Simulation summary

* baddeleyite (ZrO₂), pair made of silicon on the zirconium site and silicon on the zirconium site (SiZr–SiZr), charge -1, spin 1/2, about C1 symmetry, nucleus: Zr with 7 O at 2.02 to 2.29 Å, 3.26 Å from the atom with the most spin: PBEsol on HSE06 geometries (remark: not checked against measurements; this charge is never the stable one) ⁹¹Zr quadrupole coupling constant CQ 23.0 MHz